{"compound": "Pb2ZrTiO6", "space_group": "R3m", "system": "W on Zr's site", "method": "HSE06 hybrid DFT", "remark": "a further charge may be stable", "most positive stable charge state [e]": 2, "lowest value of q among the stable charge states [e]": 0.00}
{"compound": "HfSiO4", "space_group": "I41/amd", "system": "Nb on Hf's site", "method": "HSE06 hybrid DFT", "remark": "this method missed its lab check", "most positive stable charge state [e]": 1, "lowest value of q among the stable charge states [e]": -1}
{"compound": "α-GeTe", "space_group": "R3m", "system": "I on Te's site", "method": "r2SCAN+rVV10 with HSE06 band edges", "remark": "a further charge may be stable; this method missed its lab check", "most positive stable charge state [e]": 1, "lowest value of q among the stable charge states [e]": 0.00}
{"compound": "AlN", "system": "aluminum-site niobium", "method": "DD-RSH-CAM", "most positive stable charge state [e]": 2}
{"compound": "tausonite (SrTiO3)", "system": "interstitial phosphorus atom", "method": "r2SCAN with HSE06 band edges", "remark": "a lower state may be missing; a charge may not be stable; a further charge may be stable", "most positive stable charge state [e]": 5}
{"compound": "GaP", "system": "gallium-site zinc", "method": "HSE06 hybrid DFT", "remark": "not checked against measurements", "most positive stable charge state [e]": 0.00, "lowest value of q among the stable charge states [e]": -1}
{"compound": "Si2ON2", "space_group": "Cmc21", "system": "H on O's site", "method": "r2SCAN with HSE06 band edges", "remark": "the carriers may be the host's own; a further charge may be stable; this method missed its lab check", "most positive stable charge state [e]": 1, "lowest value of q among the stable charge states [e]": -1}
{"compound": "GaAl7N8", "space_group": "Cm", "system": "interstitial O, an ordered alloy", "method": "r2SCAN with HSE06 band edges", "remark": "a lower state may be missing; a further charge may be stable", "most positive stable charge state [e]": 1, "lowest value of q among the stable charge states [e]": -2}
{"compound": "m-ZrO2", "system": "interstitial tantalum atom", "method": "r2SCAN with HSE06 band edges", "remark": "a lower state may be missing; a further charge may be stable", "most positive stable charge state [e]": 5, "lowest value of q among the stable charge states [e]": 0.00}
{"compound": "CuAu-ordered GaAlAs2", "space_group": "P-4m2", "system": "interstitial magnesium atom, atomically ordered alloy", "method": "HSE06 hybrid DFT", "remark": "a further charge may be stable; a lower state may be missing; this method missed its lab check", "most positive stable charge state [e]": 2}
{"compound": "sapphire (Al2O3)", "system": "aluminum-site niobium", "method": "DD-RSH-CAM", "most positive stable charge state [e]": 2, "lowest value of q among the stable charge states [e]": -1}
{"compound": "alpha-AlF3", "space_group": "R-3c", "system": "aluminum-site lanthanum", "method": "r2SCAN with HSE06 band edges", "remark": "a further charge may be stable", "most positive stable charge state [e]": 1, "lowest value of q among the stable charge states [e]": 0.00}
{"compound": "InAl7N8", "space_group": "Cm", "system": "indium-site tin, atomically ordered alloy", "method": "r2SCAN with HSE06 band edges", "remark": "a further charge may be stable; this method missed its lab check", "most positive stable charge state [e]": 1, "lowest value of q among the stable charge states [e]": 0.00}
{"compound": "2H-MoS2", "system": "molybdenum-site carbon", "method": "r2SCAN+rVV10 with HSE06 band edges", "most positive stable charge state [e]": 0.00}
{"compound": "ZnO", "system": "zinc-site silver", "method": "HSE06 hybrid DFT", "most positive stable charge state [e]": 1, "lowest value of q among the stable charge states [e]": -1}
{"compound": "h-BN", "space_group": "P63/mmc", "system": "Si on N's site", "method": "r2SCAN+rVV10 with HSE06 band edges", "remark": "a further charge may be stable; this method missed its lab check", "most positive stable charge state [e]": 3, "lowest value of q among the stable charge states [e]": -1}
{"compound": "In3AlAs4", "space_group": "P-43m", "system": "arsenic-site oxygen, atomically ordered alloy", "method": "DD-RSH-CAM", "remark": "a further charge may be stable; this method missed its lab check", "most positive stable charge state [e]": 1, "lowest value of q among the stable charge states [e]": -1}
{"compound": "Ge4Se3S", "space_group": "P-1", "system": "interstitial copper atom, atomically ordered alloy", "method": "r2SCAN+rVV10 with HSE06 band edges", "remark": "a lower state may be missing", "most positive stable charge state [e]": 1, "lowest value of q among the stable charge states [e]": 0.00}
{"compound": "macedonite (PbTiO3)", "system": "titanium-site ruthenium", "method": "DD-RSH-CAM", "remark": "a further charge may be stable", "most positive stable charge state [e]": 1}
{"compound": "2H-MoTe2", "space_group": "P63/mmc", "system": "interstitial C", "method": "DD-RSH-CAM", "remark": "a lower state may be missing; a charge may not be stable; this method missed its lab check", "most positive stable charge state [e]": 2}
{"compound": "cadmoselite (CdSe)", "system": "selenium-site carbon", "method": "HSE06 hybrid DFT", "remark": "a charge may not be stable", "most positive stable charge state [e]": 3, "lowest value of q among the stable charge states [e]": -2}
{"compound": "Te-I", "system": "interstitial lithium atom", "method": "r2SCAN+rVV10 with HSE06 band edges", "remark": "a lower state may be missing; this method missed its lab check", "most positive stable charge state [e]": 1, "lowest value of q among the stable charge states [e]": 0.00}
{"compound": "tetragonal SnO", "system": "interstitial zinc atom", "method": "DD-RSH-CAM", "remark": "a further charge may be stable; a lower state may be missing; this method missed its lab check", "most positive stable charge state [e]": 2, "lowest value of q among the stable charge states [e]": 0.00}
{"compound": "InAs", "system": "interstitial silicon atom", "method": "HSE06 hybrid DFT", "remark": "a lower state may be missing; this method missed its lab check", "most positive stable charge state [e]": 2, "lowest value of q among the stable charge states [e]": 0.00}